{"formula": "AlN", "case": "Mn-for-Al substitution, charge 0, spin 2, about C3v symmetry, nucleus: Al with 4 N at 1.89 to 1.90 Å, 4.35 Å from the atom with the most spin, mean of 3 alike", "xc": "DD-PBE0 on HSE06 geometries", "remark": "the isotropic part lacks core polarization", "²⁷Al Fermi contact coupling A_iso [MHz]": 0.04, "²⁷Al dipolar hyperfine coupling b (A_∥ = a_iso + 2b) [MHz]": 0.25}